LuTaRu2 intermetallic [Fm-3m, no. 225] was studied in r²SCAN, where its shear modulus equals 93 GPa and its Young's modulus equals 243 GPa. Within r²SCAN, a (111)-oriented surface of YIn2Sn intermetallic [P4/mmm, no. 123] is found to have an adsorption energy of whole H2 in r2SCAN of -0.23 eV. A (110)-oriented surface of cadmium indium bromide CdIn2Br4 [Pbam, no. 55] was studied in r²SCAN, where its ionization energy equals 5.6 eV. Within r²SCAN+rVV10, Ag2TeO3 [P21/c] is found to have a density of 7.37 g/cm³, an energy above competing phases of 41 meV/atom and a cohesive energy of 3.57 eV/atom. MoRu6Al5 intermetallic [Immm, no. 71] was studied in r²SCAN, where its energy of formation equals -0.7 eV/atom. BiTeSe [C2/m] was studied in r²SCAN+rVV10, where its computed band gap equals 0.4 eV. Within r²SCAN, DyCoGa intermetallic [Pnma, no. 62] is found to have a shear modulus of 47 GPa and a Young's modulus of 119 GPa. the hafnium titanium oxide HfTi2O6 [P42/mnm, no. 136] was studied in r²SCAN, where its computed least direct gap equals 2.65 eV. the erbium copper germanide ErCuGe [P63mc, no. 186] was studied in PBEsol, where its bulk modulus equals 105 GPa. AgAlTeSe [I212121, no. 24] (start: r²SCAN) was studied in G0W0@r²SCAN, where its least direct gap by G0W0 from r2SCAN equals 2.35 eV and its excess of the least direct gap over the band gap by G0W0 from r2SCAN equals 0.00 eV. A (213)-oriented surface of copper indium iodide CuInI4 [I-4, no. 82] was studied in r²SCAN+rVV10 (remark: may be polar), where its surface energy equals 0.3 J/m2. Within r²SCAN, a (010)-oriented surface of scandium indium aluminum nitride Sc11InAl12N24 [Pm, no. 6] is found to have a surface energy of 1.8 J/m2.